At the v2-sregTM level, trigonal Fe5Si in P-3m1 shows a mean density of states in a window of roughly ±0.2 eV centred on E_F of 0.733 states/eV per atom, a spin polarisation in the vicinity of the Fermi level of -22.23 % and a maximum atom-resolved spin moment of 2.333 μ_B.
According to hybrid DFT (HSE06), hexagonal MnN2W in P6_3/mmc has a mean density of states in a window of roughly ±0.2 eV centred on E_F of 0.062 states/eV per atom and a maximum atom-resolved spin moment of 4.112 μ_B.
According to DFT (PBEsol), tetragonal HfPd8 in I4/mmm (+3% uniaxial strain along [001]) has a mean density of states in a window of roughly ±0.2 eV centred on E_F of 0.973 states/eV per atom, a strain energy of 4.934 meV atom⁻¹ and a longitudinal stress in uniaxial tension (+) or compression (−) of 3.358 GPa.
At the DFT (PBEsol) level, luzonite (AsCu3S4) (at 6 GPa) shows a mean density of states in a window of roughly ±0.2 eV centred on E_F of 0.099 states/eV per atom.
At the r²SCAN+SOC level, tetragonal La3RhSe2 in I4/mmm shows a mean density of states in a window of roughly ±0.2 eV centred on E_F of 0.720 states/eV per atom.
According to BLYP, monoclinic Ge4Ni3Pt in Pm has a mean density of states in a window of roughly ±0.2 eV centred on E_F of 0.415 states/eV per atom.
According to AM05, CrWN2 in Pmm2 (+1.6% biaxial strain in the (001) plane, other dimensions held) has a mean density of states in a window of roughly ±0.2 eV centred on E_F of 0.670 states/eV per atom and a mean Fermi velocity ⟨v_F⟩ of 3.184 10⁵ m/s.
At the AM05 level, rhombohedral CrHf2Mn3 in R-3m shows a mean density of states in a window of roughly ±0.2 eV centred on E_F of 0.983 states/eV per atom, a spin polarisation in the vicinity of the Fermi level of 35.64 % and a maximum atom-resolved spin moment of 0.915 μ_B.
At the DFT (r2SCAN) level, rhombohedral Al2Ca in R-3m shows a mean density of states in a window of roughly ±0.2 eV centred on E_F of 0.387 states/eV per atom and a mean Fermi velocity ⟨v_F⟩ of 7.749 10⁵ m/s.
At the DFT (LDA) level, tetragonal MnRh2Ti in P4/mmm (remark: not the ground state; doubtful: it relaxed to a cell whose proportions differ from the given one's by over 8%) shows a mean density of states in a window of roughly ±0.2 eV centred on E_F of 1.014 states/eV per atom, a mean Fermi velocity ⟨v_F⟩ of 3.706 10⁵ m/s, a spin polarisation in the vicinity of the Fermi level of -31.52 %, a maximum atom-resolved spin moment of 2.550 μ_B, a magnetocrystalline anisotropy per atom (positive favours an easy axis over an easy plane) of -0.057 meV atom⁻¹ and a MCA energy density (+ easy axis, − easy plane) of -0.694 MJ/m³.
According to optB88-vdW, rhombohedral SnZn6 in R-3m has a mean density of states in a window of roughly ±0.2 eV centred on E_F of 0.308 states/eV per atom.
According to WC, tetragonal Fe2NNiZn in P4/mmm has a mean density of states in a window of roughly ±0.2 eV centred on E_F of 0.667 states/eV per atom, a spin polarisation in the vicinity of the Fermi level of -22.39 % and a maximum atom-resolved spin moment of 2.016 μ_B.